Simulation summary

According to B3LYP-D4/C-PCM with 12 explicit outer waters, the water-solvated [MoO$_2$(C$_2$H$_3$O$_3$)(OH)(H$_2$O)] complex (octahedral, singlet, ligand bound by 1 alcohol OH and 1 carboxyl O, protonated at coordinated alcohol O; ligand, in any protonation state: glycolate) has a number of hydrogen bonds accepted from the outer waters of 5.